First-principles data

Formula; Space group; Theory; Result
AcMnO6Te; Cc, no. 9; r²SCAN+U; "field gradient Vzz (Te) 3.92 ×10²¹ V/m²; field gradient's asymmetry (Te) 0.69"
Pb2CoWO6; C2/m; r²SCAN+U; "field gradient Vzz (Pb) -5.78 ×10²¹ V/m²; field gradient's asymmetry (Pb) 0.31; field gradient Vzz (Co) 9.81 ×10²¹ V/m²; field gradient's asymmetry (Co) 0.04; quadrupole coupling size (Co) 99.6 MHz; highest NQR line (Co) 21.3 MHz"